DFT results

| formula | space group | system | functional | remark | result |
|---|---|---|---|---|---|
| IrRh | R-3m | - | PET-OMAD-S (machine-learned potential) | - | V/N 13.8 Å^3/atom |
| Mg2CdZnO4 | #166 | - | MACE-MPA-0 (machine-learned potential) | - | C44 58.37 GPa; VRH Poisson's ratio 0.298; longitudinal sound velocity v_l (polycrystalline) 6.486 km/s; transverse acoustic velocity v_T in polycrystalline form 3.478 km/s; θ_D from elastic constants 524.5 K |
| CaZn2Si2 | #139 | - | v2-sregTM | - | mean density of states in a window of roughly ±0.2 eV centred on E_F 0.204 states/eV per atom |
| Mg2Pd3Ga | #164 | - | HSE06 | - | formation energy -0.87 eV atom⁻¹ |
| Zn3SSe2 | I-4m2 | - | PET-MAD-S 1.6+D3(BJ) (machine-learned potential) | - | V/N 21.3 Å^3/atom |
| ScAlN2 | P3m1 | -1.5% uniaxial strain along [11-20] | r²SCAN | - | V/N 12.3 Å^3/atom |
| CrB-type niobium monoboride | - | (001) biaxial strain, ε = +1.6% | SevenNet-0 (machine-learned potential) | without LO-TO splitting | ω_max(Γ) 573 cm^-1 |
| HfCoP | #187 | - | HSE06 | - | θ_D from elastic constants 404.6 K |